First-principles data

NiAlS2 (space group I-42d, #122), (110)-oriented surface, 7.3 Å film / DFT-PBEsol / ionization potential: 5.49 eV
HfSnS4 (space group P21/m) / HSE12 / calculated bandgap: 2.40 eV
CaPtAl, (10-10) film, about 12 Å thick (on the ordered crystal's own axes), with Zr for the outermost Ca / DFT-r2SCAN / calculated bandgap: 0.00 eV
CsAuSe3 (space group C2/c, #15), (001)-oriented surface, 10.6 Å film / HISS / calculated bandgap: 2.78 eV
W4Mo3 (space group C2/m, #12) / EAM (force field) / volume per atom: 15.9 Å^3/atom
Mg3Hf2TiN6, (100) film, about 13 Å thick (on the ordered crystal's own axes), with Zn for the outermost Mg / DFT-r2SCAN / CBM depth below vacuum: 3.14 eV
ZrNiCuSi2 (space group I-4m2, #119), (100)-oriented surface, 7.4 Å film / SCAN+rVV10 (remark: doubtful: it includes the strain energy of another functional's geometry) / surface energy σ: 2.45 J/m2
Zr3In, (0001)-oriented film, about 10 Å thick / DFT-PBEsol / workfunction: 4.10 eV
ScHfN2 (space group P4/mmm, #123), (110)-oriented surface, 6.7 Å film / r2SCAN+D3(BJ)+SOC (remark: doubtful: it includes the strain energy of another functional's geometry) / surface energy σ: 1.96 J/m2
Rb3NiO2 (space group P42/mnm, #136), rhodium substitutional on nickel, 1 in 4 / BEEF-vdW (remark: doubtful: it includes the strain energy of another functional's geometry) / substitution energy E_sub: 0.43 eV
Mg2Rh (space group Cmcm, #63) / DFT-HSE06 / calculated bandgap: 0.00 eV
Ti3Ru (space group Immm), (010) surface, 13.3 Å film / HSEsol / near-Fermi-level density of states (DOS, window half-width ≈ 0.2 eV): 0.709 states/eV per atom
PbO (space group P63mc), sheet, 1 layer / vdW-DF-cx / direction-averaged hole mass mh (harmonic mean): 1.512 m_0
CrB-type YSi (space group Cmcm), Sn substituting for Si, 1 in 16 / DFT-HSE06 / near-Fermi-level density of states (DOS, window half-width ≈ 0.4 eV): 0.415 states/eV per atom
Ni5Cu7 (space group P3m1, #156), manganese substitutional on copper (site 6 of 7), 14.3% Mn / BLYP / near-Fermi-level density of states (DOS, window half-width ≈ 0.4 eV): 1.038 states/eV per atom / spin polarization near EF: -34.57 % / M_tot per cell: 4.545 Bohr magnetons / maximum atom-resolved spin moment: 2.370 Bohr magnetons
SrGa2S4 (space group I422, #97) / DFT-PBEsol / single-crystal elastic constant C33: 117.1 GPa / single-crystal elastic constant C44: 23.33 GPa / frequency of the highest optical mode at Γ in the computed cell: 391.9 cm^-1 / Poisson's ratio νH in the Hill approximation: 0.244 / longitudinal sound velocity vl (polycrystalline): 4.401 km s⁻¹ / vt (polycrystal): 2.561 km s⁻¹
Li17CoO18 (space group C2), middle pair / DFT-r2SCAN / M_tot per cell: 8 Bohr magnetons / maximum atom-resolved spin moment: 2.638 Bohr magnetons
GaAl3AsSb3 (space group P3m1), (11-20) surface, 10.7 Å film / DFT-HSE06 / CBM depth below vacuum: 3.74 eV
Lu2C3N6 (space group R32, #155), germanium substitutional on nitrogen, 1 in 18 / DFT-HSE06 / substitution energy E_sub: 4.47 eV
Mg3Nb6O11 (space group P-3m1, #164), nickel substitutional on niobium, 1 in 12 / r2SCAN+rVV10 / calculated largest energy gap near the Fermi level: 0.290 eV / calculated highest occupied to lowest unoccupied eigenvalue gap: 0.000 eV
orthorhombic Cu2ZnSiS4, lead substitutional on zinc, 1 in 4 / DFT-HSE06 / calculated largest energy gap near the Fermi level: 2.666 eV / calculated highest occupied to lowest unoccupied eigenvalue gap: 2.666 eV; vs measured: undoped Cu2ZnSiS4 (wurtz-stannite, Pmn21): band gap 3.1 eV (indirect, E parallel to c, extrapolated to 0 K)
Ni5Cu3In4 (space group P2/m, #10) / DFT-r2SCAN / near-Fermi-level density of states (DOS, window half-width ≈ 0.4 eV): 0.502 states/eV per atom
SiN2 (space group Pa-3, #205), germanium substitutional on silicon, 1 in 8 / MACE-MPA-0 (machine-learned potential) / substitution energy E_sub: 2.69 eV
CaMgGa2 (space group P4/mmm, #123), silver substitutional on magnesium, 1 in 8 / DFT-r2SCAN / lattice constant a: 3.455 Å / unit-cell edge length c: 7.018 Å / mean dopant-site bond length (CN = 8): 2.794 Å / atomic volume change ΔΩ/Ω0: -0.301 %
Ti2Pd3 (space group Cmcm, #63) / optPBE-vdW / calculated bandgap: 0.00 eV
CuMn2Sn2 (space group Pmma, #51) / PET-OMat-S (machine-learned potential) / formation enthalpy: 0.01 eV per atom
BaCuSn (space group C2/m) / PET-MAD-S 1.6 (machine-learned potential) / formation enthalpy: -0.48 eV per atom
FrY2F7 (space group Cmmm, #65), sulfur substitutional on fluorine (site 2 of 3), 1 in 21 / DFT-PBEsol / substitution energy E_sub: 5.83 eV
TiCo2Ni3Al4 (space group P4mm, #99), germanium substitutional on aluminum (site 3 of 4), 1 in 16 / DFT-PBEsol / substitution energy E_sub: 0.80 eV
AuCu4Sn3 (space group Pmm2, #25) / DFT-HSE06 / near-Fermi-level density of states (DOS, window half-width ≈ 0.4 eV): 0.344 states/eV per atom
Mn2ZrGe2 (space group I4/mmm, #139), (100)-oriented surface, 3.8 Å film / DFT-HSE06 / workfunction: 4.45 eV
Ba2ZrRhO6 (space group Fm-3m, #225), niobium substitutional on zirconium, 1 in 4 / DFT-PBEsol (remark: doubtful) / substitution energy E_sub: 0.81 eV